Hf3Ti3Sb2As [P-62m] was studied in DFT-r2SCAN (remark: the magnetic order is undecided), where its largest site-resolved magnetic moment equals 0.22 μB, its Js equals 0.06 T, its absolute value of the spin polarization at EF equals 44 % and its FM stabilisation energy against the most favourable competing order equals 1.9 meV per magnetic atom. RbK2NpO4 [Pmna] was studied in DFT-r2SCAN, where its largest site-resolved magnetic moment equals 1.65 μB and its absolute value of the spin polarization at EF equals 29 %. La2NiFeO6 [P2_1/c] was studied in r2SCAN+U, where its largest site-resolved magnetic moment equals 3.73 μB, its Js equals 0.59 T, its absolute value of the spin polarization at EF equals 100 % and its FM stabilisation energy against the most favourable competing order equals 13 meV per magnetic atom. Ba4Fe6O13 [I-43m] was studied in r2SCAN+U, where its largest site-resolved magnetic moment equals 3.69 μB, its Js equals 0.00 T and its FM stabilisation energy against the most favourable competing order equals -314 meV per magnetic atom. LiCr7O8 [Immm] was studied in r2SCAN+U (remark: the magnetic order is undecided), where its largest site-resolved magnetic moment equals 2.93 μB, its Js equals 0.19 T, its absolute value of the spin polarization at EF equals 41 % and its FM stabilisation energy against the most favourable competing order equals -145 meV per magnetic atom. GdZrTeI5 [P1] was studied in DFT-r2SCAN, where its largest site-resolved magnetic moment equals 7.01 μB, its Js equals 0.24 T and its FM stabilisation energy against the most favourable competing order equals 0.0 meV per magnetic atom. W5CrP2 [P-4m2] was studied in DFT-r2SCAN, where its largest site-resolved magnetic moment equals 1.51 μB, its Js equals 0.00 T, its absolute value of the spin polarization at EF equals 0.0 % and its FM stabilisation energy against the most favourable competing order equals -17 meV per magnetic atom. Th2VS5 [C2/c] was studied in DFT-r2SCAN, where its largest site-resolved magnetic moment equals 2.27 μB, its Js equals 0.00 T and its FM stabilisation energy against the most favourable competing order equals -35 meV per magnetic atom. Within DFT-PBE, Cs2PdBi2 [P4/mmm] is found to have a largest site-resolved magnetic moment of 0.04 μB, a Js of 0.01 T, an absolute value of the spin polarization at EF of 11 % and a FM stabilisation energy against the most favourable competing order of 6 meV per magnetic atom. RbVS2 [C2/c] was studied in r2SCAN+rVV10, where its largest site-resolved magnetic moment equals 1.40 μB, its Js equals 0.00 T and its FM stabilisation energy against the most favourable competing order equals -23 meV per magnetic atom. Within DFT-r2SCAN, Ba2LuPuO6 [C2/m] is found to have a largest site-resolved magnetic moment of 2.74 μB, a Js of 0.00 T and a FM stabilisation energy against the most favourable competing order of -2 meV per magnetic atom. Within DFT-r2SCAN, U3AsP3 [Cc] is found to have a largest site-resolved magnetic moment of 1.99 μB, a Js of 0.47 T, an absolute value of the spin polarization at EF of 100 % and a FM stabilisation energy against the most favourable competing order of 36 meV per magnetic atom. Within DFT-r2SCAN, LaY2MnO [P4/mmm] is found to have a largest site-resolved magnetic moment of 4.37 μB, a Js of 0.00 T, an absolute value of the spin polarization at EF of 0.0 % and a FM stabilisation energy against the most favourable competing order of -6 meV per magnetic atom. Li2CrCl4 [Cmmm] was studied in DFT-PBE, where its largest site-resolved magnetic moment equals 3.35 μB, its Js equals 0.00 T and its FM stabilisation energy against the most favourable competing order equals -30 meV per magnetic atom. K2Be2MnTe4 [I222] was studied in DFT-r2SCAN, where its largest site-resolved magnetic moment equals 4.23 μB, its Js equals 0.00 T and its FM stabilisation energy against the most favourable competing order equals -217 meV per magnetic atom. Within r2SCAN+U, FeClF2 [I4_1/amd] is found to have a largest site-resolved magnetic moment of 3.99 μB, a Js of 0.00 T and a FM stabilisation energy against the most favourable competing order of -102 meV per magnetic atom. potassium ozonide [I4/mcm] was studied in DFT-r2SCAN, where its largest site-resolved magnetic moment equals 0.30 μB, its Js equals 0.00 T and its FM stabilisation energy against the most favourable competing order equals -2 meV per magnetic atom. Within r2SCAN+U, Ba2Fe6O11 [C2/m] is found to have a largest site-resolved magnetic moment of 4.00 μB, a Js of 0.00 T and a FM stabilisation energy against the most favourable competing order of -173 meV per magnetic atom. Mn2Zn4As2Te3 [I-4m2] was studied in r2SCAN+rVV10, where its largest site-resolved magnetic moment equals 4.00 μB, its Js equals 0.00 T and its FM stabilisation energy against the most favourable competing order equals -431 meV per magnetic atom. NaFe2O4 [P-1] was studied in DFT-r2SCAN, where its largest site-resolved magnetic moment equals 3.85 μB, its Js equals 0.00 T and its FM stabilisation energy against the most favourable competing order equals -128 meV per magnetic atom. Na5Ni3F18 [C2] was studied in r2SCAN+U (remark: the magnetic order is undecided), where its largest site-resolved magnetic moment equals 0.43 μB, its Js equals 0.03 T and its FM stabilisation energy against the most favourable competing order equals 0.0 meV per magnetic atom. Within r2SCAN+U, Ni2AlSbO6 [R3] is found to have a largest site-resolved magnetic moment of 1.68 μB, a Js of 0.00 T and a FM stabilisation energy against the most favourable competing order of -4 meV per magnetic atom. Within DFT-r2SCAN, LiOs2 [P-3m1] is found to have a largest site-resolved magnetic moment of 0.31 μB, a Js of 0.00 T, an absolute value of the spin polarization at EF of 0.0 % and a FM stabilisation energy against the most favourable competing order of -3.2 meV per magnetic atom. BaCe2O4 [Fd-3m] was studied in DFT-r2SCAN, where its largest site-resolved magnetic moment equals 0.93 μB, its Js equals 0.17 T and its FM stabilisation energy against the most favourable competing order equals 1 meV per magnetic atom.